Calculated properties

1. Sn₃Ge₄Si₅ (#6), neutral silicon monovacancy (site 4 of 5), 24-atom cell, chemical potentials of the pure elements: PET-MAD-S 1.6 (machine-learned potential) formation energy 1.9 eV
2. In₄GaAl₃N₈ (#8), neutral gallium on the aluminum site (site 1 of 3), 32-atom cell, chemical potentials of the pure elements: r²SCAN formation energy 1.9 eV
3. CaAl₂S₂Se₂ (#66), neutral sulfur monovacancy, 56-atom cell, chemical potentials of the pure elements: r²SCAN+rVV10 formation energy 3.9 eV
4. CsGeBrI2 (P1), neutral I-on-Ge antisite, 30-atom cell, from the pure elements: N12 (remark: doubtful: it includes the strain energy of another functional's geometry) formation energy 1.7 eV
5. Ca₂RhIn₈ (#123), neutral indium monovacancy (site 1 of 3), 33-atom cell, chemical potentials of the pure elements: PET-OMat-S (machine-learned potential) formation energy 0.7 eV
6. Hf₂ZrRhAu₂Al₃ (#38), neutral hafnium on the gold site, 36-atom cell, chemical potentials of the pure elements: PET-OMat-S (machine-learned potential) formation energy 3.2 eV
7. Zr₄NbCN₄ (#166), neutral carbon on the nitrogen site (next to 6 Zr), 30-atom cell, chemical potentials of the pure elements: optPBE-vdW (remark: doubtful: it includes the strain energy of another functional's geometry) formation energy 1.7 eV
8. HfSn₃S₄Se₄ (#156), neutral tin monovacancy (site 2 of 3), 36-atom cell, chemical potentials of the pure elements: r²SCAN+D3(BJ) formation energy 3.0 eV
9. RuRh₄ (#12), neutral ruthenium on the rhodium site, 30-atom host supercell, Rh-rich regime: r²SCAN formation energy 0.0 eV
10. TiNb₂Ga₄ (#139), neutral gallium monovacancy, 28-atom cell, chemical potentials of the pure elements: GGA-PBEsol formation energy 2.7 eV
11. Ga₃AlSb₄ (#6), neutral antimony monovacancy (site 4 of 4), 32-atom cell, chemical potentials of the pure elements: r²SCAN+D4 formation energy 3.6 eV
12. SnGeSi8 (P1), neutral Si interstitial, 30-atom cell, from the pure elements: HSE (remark: doubtful: it includes the strain energy of another functional's geometry) formation energy 4.2 eV